r2SCAN+rVV10 on rescaled r2SCAN geometries predicts that sulfur interstitial migration in TaSi2 (P6_222, hexagonal) (at rest S takes a site of Si and pushes that atom out) (remark: not checked against measurements; reaching this path from the most stable site may cost more) has a [001] migration barrier ΔE_mig without zero-point vibrational energy (ZPVE) of 0.74 eV and an activation energy for migration parallel to [001] including r2SCAN zero-point energy of 0.72 eV.